r²SCAN+rVV10 predicts that the (010) surface of cadmium zinc telluride CdZnTe2 (Cm, #8) (CdZnTe2 termination above CdZnTe2) has a surface energy of 0.39 J/m2.